Computed values

* Sr2TiPd3As4 in P-4m2, neutral palladium-on-titanium antisite defect (PdTi), 40-atom supercell, referenced to the pure elements: DFT-r2SCAN formation energy 0.6 eV
* HfTiPd in P4/mmm: DFT-r2SCAN (remark: doubtful: two programs disagree under PBEsol) lattice parameter c 10.47 Å
* Ti4MoIr3 in I4/mmm, neutral iridium vacancy (VIr) (site 1 of 2), calculated in a cell of 32 atoms: DFT-r2SCAN mean outward NN displacement Δr around the defect -0.070 Å, maximum change in position of a host atom 0.070 Å
* TaMo7 in R-3m: EAM (force field) polycrystalline shear modulus in the Voigt-Reuss-Hill approximation 116.8 GPa, VRH Young's modulus 304.6 GPa, stiffness matrix element C11 411.8 GPa, stiffness matrix element C12 180.3 GPa, stiffness matrix element C13 184.6 GPa, stiffness matrix element C33 407.4 GPa
* Zr3SSe5 in P31m, sheet, 2 layers: HSE06+D3 calculated smallest direct gap 1.957 eV
* Ba2SrHf2O7 in I4/mmm, neutral barium vacancy (VBa), calculated in a cell of 24 atoms: DFT-PBEsol total spin magnetic moment of the cell 2 μB, highest spin moment of any atom 0.282 μB
* Ni5SiAs in P4/mmm, germanium substitutional on arsenic (GeAs), site fraction 1/4: rVV10 D(E) averaged from about 0.4 eV below to about 0.4 eV above EF 0.480 states/eV per atom
* BaGa2O4 (barium gallate) in Cc, tin substitutional on gallium (SnGa) (site 1 of 2), site fraction 1/8: DFT (LDA) total spin magnetic moment of the cell 0.958 μB, highest spin moment of any atom 0.175 μB
* ordered Sn0.25Si0.75STe in P1: r2SCAN+D3(BJ) theoretical density 3.839 g/cm^3, average nearest-neighbor distance 2.285 Å, cell parameter a 6.803 Å, lattice parameter c 7.872 Å, mean interatomic distance between silicon and its 2 nearest neighbouring atoms 2.142 Å, mean interatomic distance between tin and its 2 nearest neighbouring atoms 2.442 Å
* Sc4HfAl2 in R-3m: LDA (VWN) D(E) averaged from about 0.2 eV below to about 0.2 eV above EF 1.187 states/eV per atom
* ScCu3Ga2(10-10) in P6_3/mmc, 7.2-Å-thick slab: HISS (remark: doubtful: it includes the strain energy of another functional's geometry) E_surf 1.6 J/m2
* In5Al2N3As4 in R3m, phosphorus substitutional on arsenic (PAs) (site 4 of 4), dopant: P, 8.33%: DFT-r2SCAN cell parameter a 3.875 Å, lattice parameter c 67.21 Å, mean dopant–neighbour distance over the 4 closest atoms 2.444 Å, ΔV/V (per-atom volumes) -0.529 %
* MgHfRhGa in F-43m, neutral gallium vacancy (VGa), 32-atom supercell, referenced to the pure elements: r2SCAN+SOC (remark: doubtful: it includes the strain energy of another functional's geometry) formation energy 1.1 eV
* Sr2AgGa in P4/mmm: DFT-r2SCAN cell parameter a 3.841 Å, lattice parameter c 8.014 Å, theoretical density 4.955 g/cm^3, average nearest-neighbor distance 3.369 Å, shortest nearest-neighbor distance 3.363 Å
* Cs2FeF4 in I4/mmm: DFT-PBEsol volume per atom 19 Å³ per atom
* ZrPdAg(110) in I4mm, 4.9-Å-thick slab: DFT-PBEsol E_surf 1.5 J/m2